| formula | symmetry | system | method | remark | result |
|---|---|---|---|---|---|
| amorphous InGaZnO4 of low density (5.53 g/cm³) | - | O atom (bonded to 3 In and 1 Ga; 3.63 Å from the defect) at an O vacancy (charge +2; the missing O was bonded to 3 In and 1 Ga; nearest metals Ga at 2.1 Å, In at 2.3 Å, In at 2.6 Å, In at 2.6 Å and Ga at 3.3 Å) | HSE06 on r2SCAN geometries | such values missed their lab check; a learned potential made the glass; includes a lasting rearrangement of the glass | oxygen-17 quadrupolar coupling C_Q 1.68 MHz |
| a free-standing (210) film of 3 cation layers cut from antipolar orthorhombic (Pbca) HfO2 | - | indexed on a 10.0 × 5.2 × 5.0 Å cell, bare | r2SCAN+rVV10 | not checked against measurements; it may have no barrier to the lower form; only metastable; the k-mesh can miss a band edge | ionisation potential referenced to the higher of the two faces' vacuum levels 5.22 eV; ionization energy of the surface with the lower vacuum level 5.19 eV; EA (higher-vacuum-level surface) 1.91 eV; E_vac − E_CBM on the side where the vacuum level is lower 1.88 eV; calculated energy band gap (counting any surface states) 3.31 eV |
| ordered Hf0.5Zr0.5O2 | Pc | complex formed by interstitial H and an O interstitial, polar orthorhombic phase, Hf and Zr in alternate (001) planes, charge +1, on the O site with 2 Zr at 2.04 to 2.16 Å and 1 Hf at 2.13 Å, atom: Zr with 8 O at 2.10 to 2.34 Å, 2.1 Å from the defect | PBEsol ΔSCF on r2SCAN geometries | such values missed their lab check, which had only other elements | EB(Zr 3d) − EB(Zr 3d, perfect crystal) 0.14 eV |
| extra H2O (molecular or dissociated to form two hydroxyls) in amorphous Ga2O3 | - | at a site beside a void where it rests at charge 0 as two hydroxyls, with O bonded to Ga at 1.92 Å, Ga at 1.94 Å, and O bonded to Ga at 1.88 Å, Ga at 1.95 Å, Fermi level at the conduction band minimum, against water vapour | HISS | a learned potential made the glass; not checked against measurements, and a related check on crystals missed; without dispersion; one site in one model | E^f (q = 0) -0.52 eV |
| Mo2N(001) slab (β phase, Mo/N termination) with CH3F adsorbed | - | - | rev-vdW-DF2 | - | adsorption-induced change in zero-point energy 0.03 eV; net QTAIM charge on the adsorbate -0.04 e; ΔΦ_ads at an area of 1.08 nm² per adsorbate -0.60 eV; highest-frequency harmonic mode of the adsorbate 3075 cm⁻¹ |
| hexagonal La2O3 with a bare (0001) surface | - | adsorbed product of the step MoO2Cl2 → MoO2Cl* + Cl*, surface concentration Γ = 0.83 nm⁻² | r2SCAN on r2SCAN+rVV10 geometries | the product may have lower forms | ΔE_vac (adsorbate-covered minus adsorbate-free surface) 1.60 eV |
| Y on the Zr sublattice paired with a missing O atom at the 180° ferroelectric domain wall on (010) in polar orthorhombic (Pca2₁) ZrO2 | - | tetragonal mode unflipped at the wall, zero polar-layer shift, total defect charge +1, sites (0, 0, 0) and (-0.25, -0.25, 0.25) of the nonpolar prototype cell, 3-fold O site, areal pair density 1/(54 Å²) | LDA on r2SCAN+rVV10 geometries | not checked against measurements; the wall slides freely from some places; uncorrected for its images' field, which can attract the wall | Eb to the domain wall (positive if attractive) 1.088 eV |
| TiN(111) with a full NH adlayer extending the nitrogen sublattice | - | Si atom (in C3H9Si; bonded to 3 C, and to N of the surface) of the adsorbed product of the step N-H* + SiMe3(NMe2) → N-SiMe3* + HNMe2, surface concentration Γ = 1.08 nm⁻² | r2SCAN on r2SCAN+rVV10 geometries | an idealized termination; the product may have lower forms; the hole is probably overscreened in this small cell | Bader charge on Si in the core-hole state, including the charge of the hole 2.23 e; adsorbate Bader electron gain in the core-hole state (overstates charge transfer) 0.58 |
| gaseous RhCp(C2H4)2 | - | name: (cyclopentadienyl)bis(ethylene)rhodium | ωB97X-D3(BJ) | - | energy of zero-point vibrations 5.315 eV |
| Mg atom dissolved interstitially in amorphous MgSiO3 | - | midgap Fermi level | DD-PBE0 on r2SCAN geometries | not checked against measurements; a learned potential made the glass | equilibrium charge state 2 e |
| the gas-phase insertion MoOCl4 + SiCl2 → MoO(SiCl3)Cl3 | - | - | r2SCAN-D4//ωB97X-D3(BJ) | the same calculation in ωB97M-V missed its lab check on transition metals' reaction enthalpies | reaction enthalpy ΔHr (298 K) -189.0 kJ mol⁻¹ |
| amorphous Ga-Zn oxide (Ga:Zn = 1:1) | - | O atom (bonded to 2 Ga and 2 Zn at 1.87 to 2.12 Å), defect-free, quenched sample 1 | HSE06 on r2SCAN geometries | such values missed their lab check; a learned potential made the glass | oxygen-17 quadrupolar coupling C_Q -3.59 MHz |
| C14 Laves phase Cd2Ca | - | r2SCAN-relaxed structure | PBEsol | - | G/A (ballistic) across (0001) 0.419 ×10¹⁵ S/m²; G/A (ballistic) across (10-10) 0.411 ×10¹⁵ S/m²; G/A (ballistic) across (11-20) 0.433 ×10¹⁵ S/m²; G/A (ballistic) across (10-11) 0.441 ×10¹⁵ S/m² |
| CH3CH/Ru(10-15) | - | - | r2SCAN+rVV10//rev-vdW-DF2 | the same calculation in rev-vdW-DF2 missed its lab check | formation energy referenced to gas-phase CH4 and H2 0.93 eV |
| amorphous InGaZnO_x (In/Ga/Zn molar ratio 5/1/6) | - | In atom (bonded to 6 O; 2.88 Å from the defect) at interstitial H (charge +1; as a hydroxyl; nearest metals Zn at 2.4 Å, Zn at 2.6 Å, In at 2.7 Å, In at 2.9 Å and Zn at 3.0 Å) | r2SCAN | such values missed their lab check, which had only other elements; a learned potential made the glass | ¹¹⁵In NQCC (C_Q) 186 MHz; EFG tensor asymmetry 0.29 |
| ZnTe (zinc telluride) | F-43m | substitutional Cl on the Te site at the (111) intrinsic stacking fault, in the q = +1 charge state | HSE06 on r2SCAN geometries | not checked against measurements | dopant segregation energy at the site closest to the fault plane, taken from the side of the polar fault with the lower dopant energy, negative values meaning segregation is favored -0.006 eV |
| wurtzite zinc monoxide | P63mc | complex formed by In replacing Zn and the Zn vacancy, charge +1, spin 1, about Cs symmetry, nucleus: In with 4 O at 1.99 to 2.14 Å, part of the defect, 4.57 Å from the atom with the most spin | r2SCAN on HSE06 geometries | - | atomic spin population (Voronoi partitioning) -0.001 electrons |
| freestanding ZrO2 membrane with (100) faces and 6 cation layers, derived from the antipolar orthorhombic Pbca polymorph | - | indexing cell 10.1 Å × 5.3 Å × 5.1 Å, NH3 uptake of 2 per 27 Å² per side | r2SCAN+rVV10 | not checked against measurements; sensitive to the arrangement of H | magnitude of the vacuum-level offset between the two faces 0.00 eV; ΔIP vs. bare film (bulk VBM reference, mean of both surfaces) -3.12 eV |
| beta-trisilicon tetranitride | - | complex formed by interstitial O and interstitial O, charge -1, spin 1/2, about C1 symmetry, nucleus: O with 2 Si at 1.59 to 1.79 Å, part of the defect, 2.64 Å from the atom with the most spin | PBEsol on HSE06 geometries | - | ¹⁷O hyperfine coupling (Axx + Ayy + Azz)/3 0.07 MHz; A_dip(¹⁷O) (A∥ = A_iso + 2A_dip) 0.22 MHz; ¹⁷O nuclear quadrupole coupling e²Qq/h 4.09 MHz; atomic spin population (Voronoi partitioning) -0.003 electrons |
| ordered Mg0.5Zn0.5O | Pmc21 | Sc replacing Mg, ordered alloy | HSE06 | - | Sc–O nearest-neighbour bond length for charge +1 1.98 angstrom; Sc displacement from the ideal lattice site, charge state +1 0.04 angstrom |
| the (30-35) twin boundary in WC-type MoP | - | - | RPBE | not checked against measurements | grain boundary energy 1.291 J/m2 |
| oxygen vacancy after H addition in the near-interface region of Al2O3 (amorphous) on In2O3(001) (bixbyite) | - | 0.1 angstroms inside the Al2O3 (amorphous) from interface 1 | r2SCAN | one site in one model; a nearby site is lower; a lower state of another sort isn't counted; a lower structure may be missing; the passivant doesn't stay bonded at the defect; not checked against measurements | binding energy (positive if bound) relative to interstitial H 4.9 Å into the amorphous Al2O3 (Fermi level at the VBM of bixbyite In2O3) 0.07 eV; binding energy (positive if bound) relative to interstitial H 4.9 Å into the amorphous Al2O3 (Fermi level at mid-gap of bixbyite In2O3) 0.07 eV; binding energy (positive if bound) relative to interstitial H 4.9 Å into the amorphous Al2O3 (Fermi level at the CBM of bixbyite In2O3) 0.07 eV |
| TS of the ligand exchange SnCl4(g) + SiH2I2(g) → SnCl3I(g) + SiH2ClI(g) | - | singlet PES | ωB97X-D3(BJ) | - | distance between the Sn and Cl atoms of the bond being broken 2.69 angstrom; Mayer bond order for the Sn-Cl bond being cleaved 0.45; distance between the Si and I atoms of the bond being broken 2.67 angstrom; Mayer bond order for the Si-I bond being cleaved 0.68; length of the forming Sn–I bond 2.70 angstrom; Mayer bond order (MBO) of the Sn–I bond being formed 0.81 |
| elemental silicon-I | - | interstitial F, 1E20 defects/cc, defect charge -1, free-carrier scattering off | r2SCAN + T-matrix and Boltzmann transport | this method missed its lab check on dopants that give free carriers | mean phonon-defect scattering rate τ⁻¹ at a frequency of 1 THz 0.043 ns⁻¹; mean phonon-defect scattering rate τ⁻¹ at a frequency of 1.5 THz 0.27 ns⁻¹; mean phonon-defect scattering rate τ⁻¹ at a frequency of 2 THz 1.3 ns⁻¹; mean phonon-defect scattering rate τ⁻¹ at a frequency of 3 THz 170 ns⁻¹; mean phonon-defect scattering rate τ⁻¹ at a frequency of 4 THz 83 ns⁻¹; mean phonon-defect scattering rate τ⁻¹ at a frequency of 6 THz 140 ns⁻¹ |
| aqueous conversion of [Cd(OH)2(H2O)3] (distorted square pyramidal, singlet) to [Cd(OH)2(H2O)2] (seesaw, singlet) | - | liquid water as the balancing species | ωB97M-V/SMD//B3LYP-D4 with no outer waters | not checked against measurements | standard ΔG at 25 °C -2.9 kJ mol⁻¹ |
| 4H-carborundum | - | complex formed by O replacing C and P replacing Si, 4H polytype, charge +1, Cs symmetry, atom: the defect's O, with 3 Si as neighbours | r2SCAN | - | Einstein wavenumber ν̃_E in the stiffest direction with the remaining atoms held fixed 549 cm⁻¹; ν̃_E (intermediate-stiffness axis, all other atoms fixed) 532 cm⁻¹; lowest principal Einstein frequency of the atom with the rest of the lattice held fixed 434 cm⁻¹ |
| OH-terminated wz-CoO(0001), 5.7 bridge-bonded OH per nm², a model for cobalt's native oxide | - | reaction [C4H9S]* + MoCl5 → Cl* + [C4H9S]MoCl4 at a full inhibitor layer of butanethiol (bound by BuSH + OH* → C4H9S* + H2O; 5.7 per nm²), A = 1.40 nm² per cell | HSE06-D3(BJ)//r2SCAN+rVV10 | not checked against measurements; in the adsorbed product the ligand only bridges to the surface; its electronic state is in doubt; other bonds change too | reaction energy to the adsorbed products, relative to the separated reactants 1.01 eV |
| the reaction SiF4* → SiF3* + F* on Ni/Si-terminated NiSi(010) (axes b < a < c) | - | - | optB88-vdW//rev-vdW-DF2 | not checked against measurements | energy of reaction with all species adsorbed separately -0.74 eV |
| polar orthorhombic ZrO2 (space group 29) with cation-site Gd at 6.25% and compensating O vacancies on 1.56% of the O sublattice | - | biaxially strained (0%) (001) film, single Zr30Gd2O63 SQS, coherent polarization reversal, O-crossing path through Pbcm (cation planes traversed) | LDA | not checked against measurements | polarization reversal barrier 148.0 meV per formula unit; relative energy of the reversed state (initial state = 0, dopants not redistributed) 14.7 meV per formula unit; switched charge density along c divided by two (Ps) 68.4 μC cm⁻² |
| tetragonal P42/nmc ZrO2 with Ce substituting 6.25% of the cations | - | Zr30Ce2O64 SQS supercell, one configuration, matched to the polar phase's (001) plane at -3% biaxial strain, own lowest-energy orientation | r2SCAN | not checked against measurements | min(apc, bpc, cpc) 4.946 angstrom; intermediate axis length of the pseudocubic unit cell 5.146 angstrom; pseudocubic long-axis length 5.288 angstrom |
| 31° asymmetrical (-5 -3 4)//(-3 2 1) grain boundary of CuAl2 (θ phase) | - | - | r2SCAN | not checked against measurements | grain boundary energy 0.49 J/m2 |
| TiI2 + O⁻ channel of DEA to gaseous TiOI2 | - | - | ωB97M-V//ωB97X-D3(BJ) | not checked against measurements; unsure, as CCSD(T) disagrees | thermodynamic threshold energy at 0 K 4.68 eV |